Calculated properties

formula; symmetry; theory; plasma frequency ω_p [eV]; √⟨v_F²⟩ [×10⁵ m/s]; electrical resistivity times electron MFP [×10⁻¹⁶ Ω m²]; smallest intraband plasma frequency [eV]; largest principal plasma frequency [eV]; ρ × λ (best axis) [×10⁻¹⁶ Ω m²]
Hf2PtN; Cmcm; r²SCAN; 4.15; 4.04; 12.5; 3.00; 5.04; 9.66
Sc3TeS; P2_1/m; r²SCAN; 2.23; 2.50; 25.8; 1.72; 2.70; 18.8
FeNi3Pt; P-1; r²SCAN; 5.05; 3.69; 10.6; 4.94; 5.12; 9.99
NiSn2; Cmce; r²SCAN; 5.01; 7.05; 14.8; 3.84; 5.59; 12.7
Mg2PdSn; P6_3/mmc; r²SCAN; 4.71; 8.73; 21.0; 2.64; 5.45; 16.0
TaRh3; R-3m; r²SCAN; 4.53; 4.84; 12.3; 3.53; 4.95; 10.7
AlBC; P-6m2; r²SCAN; 3.42; 6.18; 29.2; 3.30; 3.49; 24.1
Y2Ir4InSn3; P-4m2; r²SCAN; 3.73; 4.18; 16.5; 2.94; 4.07; 14.5